Calculated properties

Calculations on Al2 Hg1 S4 (space group I-4) with HSE06@PBE yield a computed energy band gap of 3.29 eV.
With PBE, we obtain for Ba1 Hf1 O6 Sn1 Sr1 (space group P4mm) (1/1 superlattice) a computed energy band gap of 2.83 eV.
With r2SCAN, we obtain for zinc-blende InSb (space group F-43m) (remark: doubtful: so small a gap may close between the k-points) a computed energy band gap of 0.02 eV. Experiment gives it a band gap of 0.17 eV (sphalerite, 300 K, direct).
With HSE06, we obtain for an atomically thin sheet of Mo1 Te2 (untwisted bilayer, Te facing a hollow of the other layer) a computed energy band gap of 1.48 eV.
With HSE06@PBE, we obtain for Hg1 S2 Se2 Si1 Zn1 (space group P-4) (2/2 superlattice) a computed energy band gap of 2.01 eV.
Calculations on Ba1 O3 Ti1 (space group Amm2) with LDA yield a computed energy band gap of 2.04 eV. In the lab, Ba1 O3 Ti1 (phase not stated) shows a band gap of 3.41 eV (polycrystal, thermal gap extrapolated to 0 K from high-temperature redox enthalpies, high-temperature equilibrium conductivity).
Calculations on an atomically thin sheet of Mo1 Se1 Te1 (parallel-stacked bilayer, Se on top of Te) with HSE06 yield a computed energy band gap of 1.22 eV.
With PBEsol, we obtain for Al2 Na6 Zn1 (space group C2/m) a computed energy band gap of 0.00 eV.
With PBE, we obtain for Cd2 S2 Se1 Te1 Zn2 (space group P-42_1m) (2/2 superlattice) a computed energy band gap of 0.90 eV.
With r2SCAN+SOC, we obtain for C1 N1 Nb1 Ta1 (space group Pmm2) (1/1 superlattice) a computed energy band gap of 0.00 eV.
Calculations on a sheet of ZrS2 (two layers, parallel, S over Zr) with HSEsol yield a computed energy band gap of 1.65 eV.
Calculations on Ba2AsPBr2 (space group P1) (3 + 3 superlattice) with PBEsol (remark: doubtful: the gap is so narrow that the bands may be crossed or inverted) yield a computed energy band gap of 0.08 eV.
With HSE06@PBE, we obtain for an atomically thin sheet of Bi2 S3 (parallel-stacked bilayer, S on top of Bi) a computed energy band gap of 1.48 eV.
Calculations on As3 Ga2 In4 Sb3 (space group P-4m2) (1/1 superlattice) with SCAN yield a computed energy band gap of 0.00 eV.
Calculations on Al1 Ga1 Se2 Te2 Tl2 (space group R3m) (2/2 superlattice) with PBE+D3(BJ) yield a computed energy band gap of 0.00 eV.
With LDA, we obtain for an atomically thin sheet of I2 Mg1 a computed energy band gap of 3.49 eV.